r2SCAN ΔSCF run on monoclinic HfO2 (space group P21/c), Ba on Hf's site next to S on O's site, charge 0, on the O site with 3 Hf at 2.04 to 2.14 Å, atom: O with 2 Hf at 1.99 to 2.02 Å and 1 Ba at 2.62 Å, 2.6 Å from the defect (remark: such values missed their lab check) finished: core-level O 1s binding-energy shift (relative to the same site in the perfect crystal) = -0.77 eV, core-level O 1s binding-energy shift (relative to the mean over O's sites in the perfect crystal) = -1.01 eV, initial-state part of the O 1s shift (relative to the same site in the perfect crystal) = -0.58 eV, final-state (screening) part of the O 1s shift (relative to the same site in the perfect crystal) = -0.19 eV